{"formula": "clean monoclinic HfO2(-111) surface", "case": "surface Hf atom (bonded to 6 O, and to F of the adsorbate; 1.4 Å below the adsorbate-free surface's top heavy atom; one of 2 alike) beside intact adsorbed SiF4, coverage 0.76 per nm²", "xc": "r2SCAN ΔSCF on r2SCAN+rVV10 geometries", "remark": "its lab check passed, but had no case like this; its calibration, in a metal, may not carry over; at best metastable, as a reacted form is lower; less sure for a transition metal in a compound", "Hf 4f7/2 BE (vs. E_vac of the adsorbate-free surface, one-point calibration to experiment) [eV]": 21.80}
{"formula": "non-crystalline Zn2SiO4", "case": "reaction Zn-O + HF → Zn-F + H-O of one molecule with one Zn-O bond, at one 2.05 Å bond picked as typical, with the attacked Zn bonded to 4 O, and the leaving O to 1 Si and 2 Zn at angles of 104° and 116° to the bond, with the molecule beside it, before it reacts", "xc": "r2SCAN+rVV10", "remark": "a learned potential made the glass", "Bader atomic charge Q of the attacked zinc centre [e]": 1.36, "net atomic charge of the leaving O from Bader analysis [e]": -1.48, "QTAIM charge of the molecule's F atom [e]": -0.81, "Bader charge of the transferred hydrogen [e]": 0.74}
{"formula": "aqueous oxidation of the Si-Si bond of SiH(NH2)2-SiH3 (a cluster model of silicon-rich nitride) by HO2⁻", "case": "3 further explicit waters, etchant at 1 mol/L, multistep oxidation", "xc": "ωB97M-V/SMD//B3LYP-D4", "remark": "this method missed its lab check; the change with temperature is unreliable; probably overstates the barrier, as another protonated group would leave first", "overall free-energy barrier ΔG‡ (80 °C, largest climb from the reactants or any earlier minimum, even an off-pathway one) [kJ mol⁻¹]": 41.1, "log10 of the per-bond transition state theory rate in s⁻¹ at 80 °C in 1 M etchant": 6.8}
{"formula": "α-quartz SiO2(10-10) with 7.6 vicinal silanols per nm², after replacing 0.8 OH per nm² by F", "case": "1.31 nm² cell", "xc": "HSE06//r2SCAN+rVV10", "ΔE_vac vs. the unmodified surface (referenced to the potential deep in the slab) [eV]": 0.09}
{"formula": "metal-ferroelectric-metal stack of (111)-oriented Pca2_1 Hf0.5Zr0.5O2 and Pt(111) electrodes at zero bias", "case": "6 cation planes thick, ordered alloy, fcc Pt strained to fit the film, abrupt single-domain model, polarization counted from cubic fluorite, polarized from bottom to top, with one O vacancy just under cation plane 3 from the bottom (by its place in the cubic fluorite), on a site that is threefold in the bulk, one per 45 Å², neutral cell, planes counted from the interface that the polarization points away from", "xc": "r2SCAN+rVV10", "remark": "not checked against measurements; an electrode reconstructed; the defect may be spread over several sites", "DOS at the Fermi level in cation layer 1 [per eV per cation]": 0.046, "DOS at the Fermi level in cation layer 2 [per eV per cation]": 0.0029, "DOS at the Fermi level in cation layer 3 [per eV per cation]": 0.00013, "DOS at the Fermi level in cation layer 4 [per eV per cation]": 0.00013, "DOS at the Fermi level in cation layer 5 [per eV per cation]": 0.0025, "DOS at the Fermi level in cation layer 6 [per eV per cation]": 0.042}
{"formula": "zirconium at the coincidence-lattice interface between Ru(0001) and the Ta-terminated (0001) face of WC-type TaN", "case": "substituting on the most compressed Ru site, one solute atom per 1.01 nm², matched at 16:13 surface cells, rotated by 13.9°, TaN strained by 2.2% and 2.2%", "xc": "r2SCAN", "remark": "not checked against measurements; an idealized interface, with no sites tried inside the TaN", "solute segregation energy, referenced to a substitutional site in bulk Ru (negative values favour segregation) [eV]": 0.23}
{"formula": "hexagonal BN", "case": "Vac_N–Mg_B complex, at the measured lattice, charge -1, spin 1/2, about Cs symmetry, nucleus: N with 3 B at 1.47 Å and 1 Mg at 2.34 Å, 4.09 Å from the atom with the most spin", "xc": "r2SCAN on HSE06 geometries", "CQ(¹⁴N) [MHz]": 0.15, "Voronoi atomic spin population ρ [electrons]": 0.010}
{"formula": "amorphous phase of In-Ga-Zn-O with 3:1:1 cation stoichiometry", "case": "O atom (bonded to 2 In and 1 Ga; 3.19 Å from the defect) at an O vacancy holding two H (charge +2; as one H on metal and a hydroxyl; the missing O was bonded to 3 In and 1 Zn; nearest metals In at 2.1 Å, In at 2.2 Å, Zn at 2.7 Å, In at 2.7 Å and Zn at 2.9 Å)", "xc": "HSE06 on r2SCAN geometries", "remark": "such values missed their lab check; a learned potential made the glass", "oxygen-17 quadrupolar coupling C_Q [MHz]": 5.68}
{"formula": "amorphous indium-gallium oxide (1:2 In:Ga)", "case": "Ga atom (bonded to 4 O; 3.55 Å from the defect) at interstitial H (charge +1; as a hydroxyl; nearest metals Ga at 2.4 Å, Ga at 2.4 Å, Ga at 3.0 Å, Ga at 3.1 Å and In at 3.4 Å)", "xc": "HSE06 on r2SCAN geometries", "remark": "such values missed their lab check; a learned potential made the glass", "nuclear quadrupole coupling constant C_Q of ⁷¹Ga [MHz]": -15.5}
{"formula": "TiN", "sg": "Fm-3m", "case": "Ir diffusion by exchange with a vacancy, on Ti's site, paired with a vacancy of Ti, rich limits set by the pure elements or spontaneous vacancies, ignoring other compounds", "xc": "PBEsol on r2SCAN geometries", "remark": "the same calculation in r2SCAN missed its lab check; diffusion in real samples may be far faster", "diffusion activation energy at the equilibrium vacancy concentration under Ti-rich conditions [eV]": 6.00, "diffusion activation energy at the equilibrium vacancy concentration under N-rich conditions [eV]": 3.46}
{"formula": "Si(110) surface with all other sites capped by H", "case": "band of the Si-Cl stretch of Cl bonded to Si (mixed with the motion of the slab's own bonds; one mode per cell) at the reacting site after the step BCl3(g) → BCl2* + Cl* (at two bonded surface atoms (bare Si and bare Si)), 1.3 nm² cell", "xc": "r2SCAN+rVV10", "remark": "the product may have lower forms", "average interatomic distance in the bonds that stretch [Å]": 2.092, "Cartesian IFC between the bonded atoms in the bond direction [eV/Å²]": 12.5, "proportion of the band due to the named motion [%]": 76}
{"formula": "loss of one Cl atom from adsorbed SiClCH2CHCH2 to the Co/Si-terminated CoSi2(110) surface, leaving SiCH2CHCH2* and Cl*", "xc": "rev-vdW-DF2", "Si–Cl distance in the transition state, breaking bond [Å]": 2.85, "magnitude of the imaginary frequency at the transition state in the rigid-slab approximation [cm⁻¹]": 45, "Bader charge on the adsorbate in the transition state (net) [e]": -0.32, "ZPE correction to the forward barrier [eV]": -0.03}
{"formula": "product complex of the gas-phase protolysis MnCp2 + HCl → MnCpCl + CpH", "case": "sextet", "xc": "ωB97X-D3(BJ)", "r(Mn–C) of the scissile bond [Å]": 2.69, "MBO of the Mn–C bond that breaks in the reaction": 0.36, "r(H–Cl) of the scissile bond [Å]": 4.35, "MBO of the H–Cl bond that breaks in the reaction": 0.00, "distance between the Mn and Cl atoms that become bonded in the reaction [Å]": 2.25, "bond order (Mayer) of the Mn–Cl bond formed on going from reactants to products": 0.88}
{"formula": "alpha-Al2O3", "case": "W_Al, net spin 0 μB at charge -3 and 1 μB at charge -4", "xc": "DD-r2SCAN", "remark": "one charge is never the lowest (negative U); a lower electronic state was found; an unsure charge correction; one vibration describes it poorly; a lower state was found; such values missed their lab check", "electron–phonon coupling strength (Huang–Rhys factor) in charge state -3, from the geometry of charge state -4": 40, "effective phonon energy ħΩ in charge state -3, along the -3/-4 configuration coordinate [meV]": 42, "effective phonon energy ħΩ in charge state -4, along the -3/-4 configuration coordinate [meV]": 47}
{"formula": "monoclinic ZrO2", "sg": "P2_1/c", "case": "N_O–N_O complex, charge +1, spin 1/2, on the O site with 3 Zr at a mean 2.09 Å and the O site with 3 Zr at a mean 2.09 Å, about C1 symmetry", "xc": "PBEsol on HSE06 geometries", "total spin population on the N atoms [electrons]": 0.77, "total spin population on the O atoms [electrons]": 0.11, "total spin population on the Zr atoms [electrons]": 0.12}
{"formula": "amorphous Ga-Zn oxide (Ga:Zn = 1:2)", "case": "O atom (bonded to 4 Zn at 1.91 to 2.00 Å), defect-free, quenched sample 3", "xc": "LAK on r2SCAN geometries", "remark": "such values missed their lab check; a learned potential made the glass", "oxygen-17 quadrupolar coupling C_Q [MHz]": 1.46}
{"formula": "tetragonal KNbO3(001) thin film (space group P4mm) with vanadium (001) top and bottom electrodes shorted together", "case": "16 cation planes thick, ending in NbO2 below and KO above, bcc V strained to fit the film, abrupt single-domain model, polarized away from the top interface, reached by spontaneous reversal from the opposite polarity, planes counted from the interface that the polarization points away from", "xc": "r2SCAN+rVV10", "remark": "not checked against measurements; the electrode is strained by up to 5.8%", "DOS at the Fermi level in cation layer 7 [per eV per cation]": 0.0021, "DOS at the Fermi level in cation layer 8 [per eV per cation]": 0.13, "DOS at the Fermi level in cation layer 9 [per eV per cation]": 0.0019, "DOS at the Fermi level in cation layer 10 [per eV per cation]": 0.12, "DOS at the Fermi level in cation layer 11 [per eV per cation]": 0.0019, "DOS at the Fermi level in cation layer 12 [per eV per cation]": 0.14}
{"formula": "amorphous phase of In-Ga-Zn-O with 3:1:2 cation stoichiometry", "case": "O atom (bonded to 1 In, 1 Ga and 2 Zn; 3.06 Å from the defect) at an O vacancy holding two H (charge +2; as one H on metal and a hydroxyl; the missing O was bonded to 1 In and 2 Zn; nearest metals Zn at 1.9 Å, Zn at 2.0 Å, In at 2.1 Å, In at 3.3 Å and Ga at 3.4 Å)", "xc": "r2SCAN", "remark": "such values missed their lab check; a learned potential made the glass; the sign means little, as η is near 1", "oxygen-17 quadrupolar coupling C_Q [MHz]": -1.95, "quadrupolar asymmetry": 0.90}
{"formula": "isolated slab with 6 metal-atom layers built from bulk ferroelectric Pca21 ZrO2 in the (100) orientation", "case": "polar axis c, 1×2 cell, bare, doped with 2 Sm for Zr and 1 O vacancy per 51 Å² cell, dopants in the outermost cation layer", "xc": "r2SCAN+rVV10", "remark": "not checked against measurements; the doped film is only metastable", "site-averaged samarium effective coordination number": 4.65, "average nearest-neighbor bond length of Sm [Å]": 2.273, "average net Bader charge per Sm atom [e]": 2.10, "shortest Sm–Sm distance [Å]": 3.84, "minimum distance between Sm and the oxygen vacancy [Å]": 2.35, "mean change of the bond vectors well away from the dopants [Å]": 0.02}
{"formula": "CH3CH2OH adsorbed on the MeCp-precovered Rh(111) surface (1.9 MeCp/nm²)", "case": "1.57 nm² cell", "xc": "optB88-vdW//rev-vdW-DF2", "remark": "the same calculation in rev-vdW-DF2 missed its lab check on clean surfaces; the clean surface's cell may differ in width; it binds differently on the clean surface", "change in E_ads with respect to the pristine surface (positive = less strongly bound) [eV]": 0.08}
{"formula": "amorphous phase of In-Ga-Zn-O with 2:1:2 cation stoichiometry", "case": "O atom (bonded to 1 In, 1 Ga and 2 Zn; to 1 Ga and 2 Zn without the defect; 2.78 Å from the defect) at an O vacancy (charge +2; the missing O was bonded to 2 In, 1 Ga and 1 Zn; nearest metals Ga at 2.1 Å, Zn at 2.4 Å, In at 2.4 Å, In at 2.7 Å and Ga at 3.0 Å)", "xc": "r2SCAN", "remark": "not checked against measurements; a learned potential made the glass; includes a lasting rearrangement of the glass; without the cell's charged background, about 0.2 eV higher per unit of positive charge; with the core hole its sign may differ", "O 1s binding energy shift without final-state effects, relative to the O average in the defect-free film [eV]": 0.12, "initial-state oxygen 1s core-electron binding energy minus that of the same atom without the defect [eV]": 0.50}
{"formula": "H3PO4-mediated Si–Ge bond hydrolysis in Si(GeH3)3–GeH3 (SiGe cluster model) in water", "case": "3 further explicit waters, etchant at 1 mol/L, direct path with no adduct", "xc": "ωB97M-V/C-PCM//B3LYP-D4", "remark": "this method missed its lab check; rough, as its top isn't a saddle; ωB97M-V's barriers for Ge and SiGe are far above those from measured etch rates", "overall free-energy barrier ΔG‡ (25 °C, largest climb from the reactants or any earlier minimum) [kJ mol⁻¹]": 149.5, "log10 of the per-bond transition state theory rate in s⁻¹ at 25 °C in 1 M etchant": -13.4}
{"formula": "ceria (CeO2)", "case": "Rh_Ce", "xc": "r2SCAN", "remark": "this charge state isn't settled", "r_min(Rh–O), charge state q = +7 [Å]": 1.89, "off-center displacement of Rh (charge state +7) [Å]": 0.58, "r_min(Rh–O), charge state q = +6 [Å]": 1.89, "off-center displacement of Rh (charge state +6) [Å]": 0.51}
{"formula": "silicon at the coincidence-site-lattice interface between copper (111) and tantalum-terminated rock-salt TaN(111)", "case": "one solute atom per 0.72 nm², matched at 13:9 surface cells, rotated by 13.9°, TaN strained by -2.3% and -2.3%", "xc": "PBEsol", "remark": "not checked against measurements; an idealized interface, with no sites tried inside the TaN; the partner has distorted", "ΔE_seg for the most stable segregation site, bulk Cu substitutional reference (negative = attractive) [eV]": -0.54}